Computed values

| Compound | Symmetry | Case | Theory | Remark | Result |
|---|---|---|---|---|---|
| gaseous OCH3 | - | name: methoxy radical | binary-encounter-Bethe (BEB) theory on Hartree-Fock orbitals with an ωB97M-V threshold | not checked against measurements | Maxwellian electron-impact ionization rate coefficient at T<sub>e</sub> = 2 eV 3.8e-17 m³/s; Maxwellian electron-impact ionization rate coefficient at T<sub>e</sub> = 3 eV 4e-16 m³/s; Maxwellian electron-impact ionization rate coefficient at T<sub>e</sub> = 5 eV 3.4e-15 m³/s; Maxwellian electron-impact ionization rate coefficient at T<sub>e</sub> = 10 eV 2.2e-14 m³/s |
| gaseous MoCp2(OMe)⁺ | - | singlet, cation of: bis(cyclopentadienyl)(methoxo)molybdenum | ωB97X-D3(BJ) | - | q<sub>Hirshfeld</sub>(Mo) 0.60 e; least positive Hirshfeld charge on one cyclopentadienyl ligand 0.23 e; most positive Hirshfeld charge on one cyclopentadienyl ligand 0.24 e; Hirshfeld charge of the OMe group -0.06 e |
| (010)-oriented monoclinic ZrO<sub>2</sub> between two (001)-oriented TiN electrodes | - | Zr atom (bonded to 6 O at 2.05 to 2.21 Å; 3.5 Å into the monoclinic ZrO2(010) from the electrode's outer plane) in a stack | r2SCAN ΔSCF | atoms' shifts narrowly missed their lab check; one small model of the interface; the stack has a lower, rebuilt form; the stack's own moments are left out; a final state screened by an electron from the metal, up to 1 eV under the poorly screened one; the oxide's binding energies are probably too high | Fermi-referenced Zr 3d binding energy of the solid minus the vacuum-referenced value for ZrF<sub>4</sub> gas -9.07 eV |
| rutile GeO2 | P42/mnm | Mg on Ge's site | HSE06 hybrid DFT | - | PL FWHM (300 K, electron capture, initial charge -1) 0.74 eV |
| α-quartz silicon dioxide | - | Si-site vanadium, charge -1, spin 1, about C2 symmetry, nucleus: O with 2 Si at 1.61 to 1.63 Å, 4.04 Å from the atom with the most spin, mean of 2 alike | DD-PBE0 on HSE06 geometries | - | ¹⁷O hyperfine coupling (A<sub>xx</sub> + A<sub>yy</sub> + A<sub>zz</sub>)/3 -0.29 MHz; b(¹⁷O) in A∥ = a + 2b -0.20 MHz; e²qQ/h for ¹⁷O -5.26 MHz; site spin magnetisation (Voronoi-cell integration) 0.001 electrons |
| deprotonation of [NbOF(OH)<sub>2</sub>(H<sub>2</sub>O)<sub>2</sub>] to [NbOF(OH)<sub>3</sub>(H<sub>2</sub>O)]⁻ and H⁺ in aqueous solution | - | - | ωB97M-V/SMD//B3LYP-D4 with no outer waters and a literature proton hydration energy | this method missed its lab check; the method's mean absolute error on like measurements is 4.1 log units | acid dissociation exponent at 25 °C 4.4; standard reaction Gibbs energy at 25 °C 25.3 kJ/mol |
| H-terminated Ge(100)-(2×1) (one H per dimer atom) | - | etch step (*Ge)2(*GeH)GeF + HF(g) → (*Ge)(*GeH)GeF2 + *GeH (HF breaking the Ge-Ge back bond), 1.28 nm² supercell | HSE06-D3(BJ)//r2SCAN+rVV10 | its k-points omit Γ, so the gap may be too wide | calculated HOMO–LUMO gap of the thin slab before the step, including surface states 1.75 eV; highest occupied level of the slab relative to the vacuum level before reaction -5.41 eV; energy of the lowest unoccupied state of the initial slab, referenced to vacuum -3.66 eV; calculated thin-slab band gap including surface states at the transition state 1.69 eV; calculated bandgap of the thin slab with surface states in the adsorbed-product configuration 1.78 eV |
| O dangling bond (backed by one Si) with added H near the interface of SiO2 on Si0.75Ge0.25(001) strained to Si | - | at a depth of 5.4 Å in amorphous SiO<sub>2</sub> from interface 1 | r2SCAN meta-GGA | one site in one model; a lower structure may be missing; the same calculation in HSE06 missed its lab check | E<sub>b</sub> vs. free H atom (E<sub>F</sub> = E<sub>V</sub> of Si<sub>0.75</sub>Ge<sub>0.25</sub>, positive when bound) 4.71 eV; hydrogen binding energy referenced to the isolated atom (Fermi energy at the center of the Si<sub>0.75</sub>Ge<sub>0.25</sub> bandgap, positive if favorable) 4.43 eV; energy released on binding a free H atom with the Fermi level at the bottom of the Si<sub>0.75</sub>Ge<sub>0.25</sub> conduction band 4.14 eV |
| reaction MoCl* + H* → Mo* + HCl* on Mo/Si-terminated tetragonal MoSi2(110) | - | - | rev-vdW-DF2 | - | Mo-Cl separation at the saddle point for the dissociating bond 4.75 Å; Cl-H bond length in the transition state (forming bond) 1.33 Å; absolute value of the transition-state imaginary frequency, frozen slab 36 cm^-1; transition-state net Bader charge of the adsorbate -0.18 e; ZPVE correction to the forward barrier height 0.03 eV |
| acid attack by aqueous H<sub>3</sub>O⁺ on the silicon nitride model cluster Si(OH)<sub>3</sub>-NH<sub>2</sub> with hydrolysis of its Si–N bond | - | 6 additional explicit water molecules, 1 M etchant, associative mechanism | LC-ωPBE-D3(BJ)/SMD//B3LYP-D4 | this method missed its lab check; ωB97M-V's Si-N barriers are far below those from measured etch rates | Gibbs free energy barrier at 25 °C (largest rise from the reactants or any preceding minimum) 30.5 kJ/mol; log10 of the pseudo-first-order Eyring rate constant per bond in s⁻¹ at 25 °C and 1 mol/L etchant 7.4 |
| gas-phase dissociative ionization e⁻ + Sc(OMe)3 → Sc(OMe)2⁺ + OCH3 + 2 e⁻ | - | - | PBE0-D3(BJ)//ωB97X-D3(BJ) | not checked against measurements | 0 K thermochemical threshold energy 10.36 eV |
| H2O adsorbed on Rh(111) precovered with 6.0 Cl per nm² | - | 1.01 nm² cell | rev-vdW-DF2 | - | closest O(ads)–Rh(surf) contact 2.23 Å; intra-adsorbate O–H bond length 0.98 Å |